DFT results

Mn2AgAl3 (P4/mmm), -3% uniaxial strain along [001]
functional: r²SCAN
density of states within about 0.2 eV of the Fermi level: 0.340 states/eV per atom
spin polarisation near the Fermi level: -7.99 %
largest spin moment on one atom: 3.054 μB

NbSi4C5 (R3m)
functional: PBEsol
density of states within about 0.2 eV of the Fermi level: 0.255 states/eV per atom

Li7Au2 (P-31m)
functional: HSE06
density of states within about 0.2 eV of the Fermi level: 0.282 states/eV per atom

Mn5Fe4Pd (P4/mmm)
functional: PBEsol+SOC
density of states within about 0.2 eV of the Fermi level: 1.096 states/eV per atom
largest spin moment on one atom: 3.066 μB
largest orbital moment on one atom, in size: 0.036 μB

ZrAgGe2 (P4/nmm)
functional: HSE06
density of states within about 0.2 eV of the Fermi level: 0.390 states/eV per atom
shear modulus (Hill average): 66.86 GPa
Young's modulus (Hill average): 168.3 GPa
elastic constant C11: 195.8 GPa
elastic constant C12: 100.9 GPa
elastic constant C13: 74.85 GPa

Mg2Hf2Ti (I4/mmm)
functional: AM05
density of states within about 0.2 eV of the Fermi level: 0.726 states/eV per atom

ZrGe2 (P4/nmm)
functional: r²SCAN
density of states within about 0.2 eV of the Fermi level: 0.776 states/eV per atom
energy relative to the P6222 structure: 130.2 meV/atom

Co2Al3 (I4/mmm)
functional: r²SCAN
density of states within about 0.2 eV of the Fermi level: 0.268 states/eV per atom
spin polarisation near the Fermi level: 55.08 %
largest spin moment on one atom: 0.741 μB

HfNbPtS6 (P3m1), -1.5% biaxial strain in the (0001) plane
functional: r2SCAN+D3(BJ)
density of states within about 0.2 eV of the Fermi level: 0.251 states/eV per atom
energy relative to the unstrained cell: 5.993 meV/atom
mean in-plane stress, positive in tension: -3.152 GPa

MgCo2B2 (I4/mmm)
functional: TM
density of states within about 0.2 eV of the Fermi level: 0.294 states/eV per atom

CoCu5 (C2/m)
functional: r2SCAN+SOC
density of states within about 0.2 eV of the Fermi level: 0.362 states/eV per atom
largest spin moment on one atom: 1.839 μB
largest orbital moment on one atom, in size: 0.070 μB

UNi4Zn (F-43m), +1.6% biaxial strain in the (001) plane
functional: r2SCAN+SOC
density of states within about 0.2 eV of the Fermi level: 1.244 states/eV per atom
energy relative to the unstrained cell: 4.780 meV/atom
mean in-plane stress, positive in tension: 3.514 GPa

Hf2VS2Se4 (P-3m1), +1.6% uniaxial strain along [0001]
functional: v2-sregTM
density of states within about 0.2 eV of the Fermi level: 0.230 states/eV per atom
spin polarisation near the Fermi level: 81.22 %
largest spin moment on one atom: 1.265 μB

SrPd5Ga2 (Immm), +2.4% biaxial strain in the (100) plane
functional: PBEsol
density of states within about 0.2 eV of the Fermi level: 0.314 states/eV per atom
energy relative to the unstrained cell: 10.68 meV/atom
mean in-plane stress, positive in tension: 3.829 GPa

Hf4Ru5Zn (P4/mmm), at 5 GPa
functional: PBEsol
density of states within about 0.2 eV of the Fermi level: 0.351 states/eV per atom

SrCu2O3 (Cmmm)
functional: MVS
density of states within about 0.2 eV of the Fermi level: 0.301 states/eV per atom

NbCo2Si (Fm-3m)
functional: HSE06
density of states within about 0.2 eV of the Fermi level: 0.220 states/eV per atom
spin polarisation near the Fermi level: 86.40 %
largest spin moment on one atom: 1.533 μB

Ir3Pd (Pmmn), on the lattice of Co3Pd
functional: PBEsol+SOC
density of states within about 0.2 eV of the Fermi level: 1.108 states/eV per atom

Sr2Pt4Ga3Al (P-4m2), +1% uniaxial strain along [001]
functional: PBEsol
density of states within about 0.2 eV of the Fermi level: 0.469 states/eV per atom
energy relative to the unstrained cell: 0.446 meV/atom
uniaxial stress, positive in tension: 0.828 GPa

FePb (P6/mmm)
functional: PBEsol
density of states within about 0.2 eV of the Fermi level: 0.777 states/eV per atom
spin polarisation near the Fermi level: -26.20 %
largest spin moment on one atom: 2.281 μB

Sr2In2Bi (Cmmm)
functional: HSE06
density of states within about 0.2 eV of the Fermi level: 0.377 states/eV per atom

AlSb (R-3m)
functional: WC
density of states within about 0.2 eV of the Fermi level: 0.533 states/eV per atom
mean Fermi velocity: 13.12 10⁵ m/s

PdPt2Al (P4/mmm)
functional: WC
density of states within about 0.2 eV of the Fermi level: 0.750 states/eV per atom
mean Fermi velocity: 3.818 10⁵ m/s

α-MoCl4, on the lattice of NbCl4
functional: r2SCAN+rVV10
density of states within about 0.2 eV of the Fermi level: 0.394 states/eV per atom
spin polarisation near the Fermi level: 99.98 %
largest spin moment on one atom: 0.834 μB